Simulation summary

r2SCAN gives NaCl-type Al0.75Sc0.25N with zinc substituting for 12.5% of the cations and charge-balancing vacancies at 4.17% of the nitrogen positions (0 GPa, Al30Sc12Zn6N46 quasirandom supercell, single configuration) (remark: the same calculation in r2SCAN+rVV10 missed its lab check) an energy relative to the wurtzite phase of 154.1 meV per formula unit.
LAK gives tetragonal CaNi4Sn2 in I4/mcm (crystal structure from r2SCAN) a mean Fermi velocity of 3.86 ×10⁵ m/s.